Task: estimate the LDA result for the (110) surface of Sc2RuSn (P4/mmm) (6.8 Å film) (remark: doubtful).
Answer: electronic density of states near the Fermi level (within about 0.2 eV) 0.792 states/eV per atom

Task: estimate the mBEEF result for the point defect V_{In}^0 (site 6 of 7) in In7As6Sb (P1) (28-atom cell, from the pure elements) (remark: doubtful: it includes the strain energy of another functional's geometry).
Answer: defect formation enthalpy ΔHf 3.16 eV

Q: What does HSE06 give for the (101) surface of Sc3CuAl2 (P4/mmm) (12.3 Å film)?
A: The workfunction is 3.55 eV.

Q: What does HSEsol give for a (10-10)-oriented GdLa2O3 surface (P-3m1) (12.2 Å film)?
A: The workfunction is 3.07 eV.

Q: What does HSE06 give for BaSrPtO3 (C2/m)?
A: The formation energy per atom is -2.08 eV atom⁻¹.

Q: What does r2SCAN give for Sr2RuPt3Ge4 (P-4m2)?
A: The lattice constant a is 4.301 Å and the lattice parameter c is 10.43 Å.

Q: What does r2SCAN give for a (100)-oriented NaCd2InS4 surface (I-42m) (12.1 Å film)?
A: The VBM depth below vacuum is 6.05 eV.

Task: estimate the r2SCAN result for a (10-10)-oriented Ti3Ni3Ge2Si surface (P-62m) (21.3 Å film).
Answer: workfunction 3.72 eV

Q: What does PET-OMAD-S+D3(BJ) (machine-learned potential) give for Sn2BiSbSe6 (R3)?
A: The formation energy per atom is -0.26 eV atom⁻¹.

Task: estimate the SOGGA result for Ta4Nb3C7 (R-3m).
Answer: electronic density of states near the Fermi level (within about 0.4 eV) 0.339 states/eV per atom

Q: What does HISS give for a neutral Y vacancy in YAuSi (P63/mmc) (24-atom cell)?
A: The electronic density of states near the Fermi level (within about 0.4 eV) is 0.348 states/eV per atom.

Q: What does LDA give for Sc substituting for Nb in Zr2Nb3Fe (R-3m) (16.7% Sc)?
A: The electronic density of states near the Fermi level (within about 0.4 eV) is 0.973 states/eV per atom.

Task: estimate the LAK result for the point defect Zn_{Te}^0 (next to 3 Mg and 1 Zn) in MgZn2SeTe2 (P3m1) (24-atom cell, from the pure elements) (remark: doubtful: it includes the strain energy of another functional's geometry).
Answer: defect formation enthalpy ΔHf 3.78 eV

Q: What does HISS give for a (100)-oriented Ti2Te3 surface (C2/m) (12.0 Å film)?
A: The VBM depth below vacuum is 4.83 eV.

Task: estimate the r2SCAN result for the point defect S_{N} (next to 6 V) in ZrTi2V2N5 (R-3m) (1 in 20).
Answer: spin polarization ratio near the Fermi energy -13.93 %, M_tot per cell 1.47 Bohr magnetons and maximum local spin moment 1.557 Bohr magnetons

Q: What does HSE06 give for the point defect Cu_{Zn}^0 (site 1 of 2) in AgCuZn2 (I-4m2) (36-atom cell, from the pure elements) (remark: doubtful: it includes the strain energy of another functional's geometry)?
A: The defect formation enthalpy ΔHf is 0.13 eV.

Task: estimate the r2SCAN result for a (110)-oriented PtCu4 surface (I4/mmm) (7.7 Å film).
Answer: electronic density of states near the Fermi level (within about 0.2 eV) 0.371 states/eV per atom

Task: estimate the HSE06+D3 result for a sheet of Hf2Zr3Se10 (C2/m) (2 layers).
Answer: VBM depth below vacuum 6.12 eV

Q: What does MGGAC give for 1T-PtSe2 (P-3m1)?
A: The electronic density of states near the Fermi level (within about 0.4 eV) is 0.127 states/eV per atom.

Task: estimate the HSE06 result for Cs4KCuO2Se (P4/mmm).
Answer: calculated largest gap near EF 2.085 eV and calculated E_gap (HOMO-LUMO) 2.085 eV

Q: What does sX-LDA give for the point defect Hf_{Ti} in MnTiVSe4 (P1) (1 in 4)?
A: The calculated largest gap near EF is 0.912 eV, the calculated E_gap (HOMO-LUMO) is 0.912 eV, the M_tot per cell is 0.000 Bohr magnetons and the maximum local spin moment is 4.669 Bohr magnetons.

Task: estimate the r2SCAN result for the (10-10) surface of Pt2AuSn6 (P-31m) (17.3 Å film).
Answer: calculated energy band gap 0.00 eV

Q: What does LDA give for the point defect O_{i}^0 in MgAgF4 (P21/c) (24-atom cell)?
A: The electronic density of states near the Fermi level (within about 0.4 eV) is 0.298 states/eV per atom.

Task: estimate the r2SCAN result for a (10-10)-oriented CaPtAl surface (P-62m) (5.9 Å film).
Answer: average nearest-neighbor distance 2.690 Å, vertical distance between the film's topmost and bottommost nuclei 5.030 Å and shortest interatomic distance 2.537 Å